DFT results

| Crystal | Space group | Case | Functional | Remark | Result |
|---|---|---|---|---|---|
| orthorhombic PbCN2 | Pnma, no. 62 | nanosheet, 2 layers | TPSS | - | valence band maximum below the vacuum level 4.41 eV |
| hexagonal Ni6CuGe | P-6m2, no. 187 | neutral nickel monovacancy (V_Ni) (site 1 of 2), 24-atom cell, from the pure elements | PBEsol | - | formation enthalpy 1.27 eV |
| orthorhombic IrCuAl2 | Cmme, no. 67 | tin incorporated on the aluminum sublattice (Sn_Al) (12-fold site), 1 in 24 | LDA | - | density of electronic states g(E) within roughly 0.4 eV on either side of the Fermi level 0.146 states/eV per atom |
| tetragonal Fe4Pt5Ni | P4/mmm, no. 123 | manganese incorporated on the platinum sublattice (Mn_Pt) (site 3 of 3), 20% Mn | HSE06 | - | density of electronic states g(E) within roughly 0.4 eV on either side of the Fermi level 0.413 states/eV per atom; spin polarization ratio near the Fermi energy -49.18 %; net spin magnetic moment per cell 19.67 μB; maximum local spin moment 3.958 μB |
| rhombohedral CaZrP2 | R-3m, no. 166 | titanium incorporated on the zirconium sublattice (Ti_Zr), 1 in 7 | HSE06 | doubtful: it includes the strain energy of another functional's geometry | energy of substitution 1.03 eV |
| monoclinic Sn3Si5 | Pm, no. 6 | neutral oxygen interstitial defect (O_i), 32-atom cell, Sn-rich | rMS-RPBEl | doubtful: it includes the strain energy of another functional's geometry | formation enthalpy -2.43 eV |
| trigonal LiTl2TiCl6 | P-3m1, no. 164 | - | PET-OMat-S (machine-learned potential) | - | lowest optical phonon frequency at Γ (imaginary shown as negative) -31.50 cm⁻¹ |
| Zr2Sn2PtS10 | P3m1 | - | r2SCAN0 | - | calculated width of the largest electronic gap close to E_F 2.204 eV; calculated energy gap between occupied and unoccupied states 2.204 eV |
| Li2HgHF6 | C2/m | (100) surface, 11.2 Å film | PBEsol | - | valence band maximum below the vacuum level 7.74 eV |
| orthorhombic NbFe4B2 | Cmmm, no. 65 | (100)-oriented surface, 6.7 Å film | PBEsol | - | E_surf 3.57 J m-2 |
| YFBr2 | - | neutral fluorine monovacancy (V_F) in a sheet, 36-atom cell | PBEsol | - | net spin magnetic moment per cell 1 μB; maximum local spin moment 0.072 μB |
| SrScP | - | (100) thin film, about 10 Å thick (on the ordered crystal's own axes), with Sn for the outermost Sc | r2SCAN | - | work function 3.17 eV |
| orthorhombic Sc2CuSi3 | Fmmm, no. 69 | zinc incorporated on the copper sublattice (Zn_Cu), 1 in 6 | PBEsol | - | density of electronic states g(E) within roughly 0.4 eV on either side of the Fermi level 0.331 states/eV per atom |
| cubic MgZrIrIn | F-43m, no. 216 | (110)-oriented surface, 9.3 Å film | HSE06 | doubtful: the run may have ended in a false, metastable or unconverged electronic or spin state | work function 3.93 eV |
| MgSc2B6 | P6/mmm | (10-10) surface, 4.7 Å film | HSE06 | - | density of electronic states g(E) within roughly 0.2 eV on either side of the Fermi level 0.340 states/eV per atom |
| trigonal In3GaSe2S2 | P3m1, no. 156 | neutral indium monovacancy (V_In) (site 2 of 6), 48-atom cell | rVV10 | doubtful: the moment doesn't fit the electron count, so bands are partly filled on this k-mesh | net spin magnetic moment per cell 0.778 μB; maximum local spin moment 0.163 μB |